First-principles data

| Compound | Functional | Result |
|---|---|---|
| Pd/Ir/Ru(0001) surface | Our DFT code (PBE) | normalized first moment of the d-projected DOS -2.20 eV; min. ΔE_ex with the 2nd layer 1.05 eV; vertical distance of OH above the scaling line 0.02 eV; oxygen reduction overpotential 0.794 V |
| Pt/Re/Ru(0001) under +1% strain at 170 °C | VASP (RPBE) | normalized first moment of the d-projected DOS -2.75 eV; min. ΔE_ex with the 2nd layer 1.18 eV; E_ads,CO -0.886 eV; M-CO stretch of top-site CO 426 1/cm; ν_C–O (on-top CO) 2069 1/cm |
| Pd(111) surface under +1.5% strain at 180 °C | VASP (RPBE) | normalized first moment of the d-projected DOS -1.49 eV; min. ΔE_ex with the 2nd layer 0.00 eV; E_ads,CO -1.71 eV; CO coverage θ 0.47 ML |
| Au/Ag(111) at −2% strain | Our DFT code (PBE) | normalized first moment of the d-projected DOS -3.65 eV; min. ΔE_ex with the 2nd layer -0.06 eV; oxygen reduction overpotential 0.841 V; electrode potential for dissolution 1.56 V |
| Pd3Ag/Rh(111) (ε = +2%, T = 200 °C) | VASP (RPBE) | normalized first moment of the d-projected DOS -1.86 eV; min. ΔE_ex with the 2nd layer 0.67 eV; ν_C–O (on-top CO) 2052 1/cm; CO coverage θ 0.25 ML |
| Pd on Ru(0001) | Our DFT code (PBE) | normalized first moment of the d-projected DOS -2.34 eV; min. ΔE_ex with the 2nd layer 1.00 eV; vertical distance of OH above the scaling line -0.08 eV; oxygen reduction overpotential 0.927 V |
| Pt/Pd/Pt(111) near-surface alloy | VASP (RPBE) | normalized first moment of the d-projected DOS -1.90 eV; min. ΔE_ex with the 2nd layer 0.03 eV; oxygen reduction overpotential 0.603 V |
| bimetallic Pd-on-Ir(111) system at an imposed strain ε = −1.5% | RPBE | normalized first moment of the d-projected DOS -2.31 eV; min. ΔE_ex with the 2nd layer 0.76 eV; vertical distance of OH above the scaling line 0.06 eV |
| Pd overlayer on Rh/Ir(111) (−0.9% applied strain) | RPBE | normalized first moment of the d-projected DOS -2.14 eV; min. ΔE_ex with the 2nd layer 0.66 eV; vertical distance of OH above the scaling line 0.15 eV |
| Ag3Pd on Ag(111) at 25 °C | RPBE | normalized first moment of the d-projected DOS -3.73 eV; min. ΔE_ex with the 2nd layer -0.19 eV; E_ads,CO -0.948 eV |
| Pt/Rh/Ir(111) at +1.8% strain, 110 °C | VASP (RPBE) | normalized first moment of the d-projected DOS -2.20 eV; min. ΔE_ex with the 2nd layer 0.41 eV; M-CO stretch of top-site CO 472 1/cm; desorption temperature (T_d) 311 K; CO coverage θ 0.26 ML |
| bimetallic Pt-on-Rh(111) system at an imposed strain ε = +2% | Our DFT code (PBE) | normalized first moment of the d-projected DOS -2.51 eV; min. ΔE_ex with the 2nd layer 0.30 eV; vertical distance of OH above the scaling line 0.13 eV; oxygen reduction overpotential 0.640 V; HER overpotential 0.16 V |